Formula & Case & Method & Remark & ¹⁷O quadrupole coupling C_Q (eQV_zz/h) [MHz] & Electric-field-gradient (EFG) asymmetry η \\
\hline
non-crystalline In-Zn oxide of metal composition In:Zn = 1:2 & O atom (bonded to 3 In and 1 Zn; to 2 In and 1 Zn without the defect; 3.97 Å from the defect) at interstitial H (charge -1; as a hydroxyl; nearest metals In at 2.4 Å, Zn at 2.5 Å, Zn at 2.5 Å, In at 2.6 Å and Zn at 3.4 Å) & r2SCAN & such values missed their lab check; a learned potential made the glass; it may ionize in a larger cell; metals trap two of the electrons, and in HSE06 such forms are almost never as stable as charge +1; the sign means little, as η is near 1 & -1.66 & 0.98 \\
amorphous form of In$_2$O$_3$ & O atom (bonded to 3 In; 3.20 Å from the defect) at an O vacancy (charge +2; the missing O was bonded to 3 In; nearest metals In at 2.3 Å, In at 2.4 Å, In at 3.3 Å, In at 3.4 Å and In at 4.0 Å) & r2SCAN & such values missed their lab check; a learned potential made the glass; includes a lasting rearrangement of the glass & 4.87 & 0.60 \\
non-crystalline In–Ga–Zn oxide with [In]:[Ga]:[Zn] = 1:1:2 & O atom (of a hydroxyl; neighbours Zn at 2.09 Å (which has 4 O), In at 2.16 Å (6 O), In at 2.32 Å (5 O); H at 0.995 Å; 1.0 Å from the defect) at interstitial H (charge +1; as a hydroxyl; nearest metals Zn at 2.5 Å, Zn at 2.5 Å, In at 2.7 Å, In at 2.7 Å and In at 2.7 Å) & HSE06 on r2SCAN geometries & such values missed their lab check; a learned potential made the glass; includes a lasting rearrangement of the glass & -4.43 & 0.61 \\
non-crystalline In–Ga–Zn oxide with [In]:[Ga]:[Zn] = 1:3:2 & O atom (neighbours Ga at 1.84 Å (which has 4 O), Ga at 1.90 Å (5 O), In at 2.11 Å (5 O); 2.9 Å from the defect) at an O vacancy (charge +2; the missing O was bonded to 2 Ga and 1 Zn; nearest metals Ga at 1.9 Å, Zn at 2.6 Å, Ga at 2.6 Å, Ga at 3.3 Å and Zn at 3.4 Å) & HSE06 on r2SCAN geometries & such values missed their lab check; a learned potential made the glass & 7.25 & 0.13 \\